- SiCl4 adsorbed on Si-terminated PtSi(011) (axes b < a < c): rev-vdW-DF2 longest Cl-Si bond length within the adsorbate 2.04 Å